DFT results

## RhSi (Pnma), dissolved Ta, rich limits set by the pure elements or spontaneous vacancies, ignoring other compounds
RPBE on r²SCAN geometries results
remark: the same calculation in r2SCAN missed its lab check; may not be converged with the cell's size; this route is in doubt
equilibrium activation energy for diffusion by the Rh vacancy mechanism, relative to its most stable site (Rh-rich limit): 6.44 eV
activation energy for Rh-vacancy-mediated diffusion at equilibrium under Si-rich conditions, referenced to the most stable site: 3.45 eV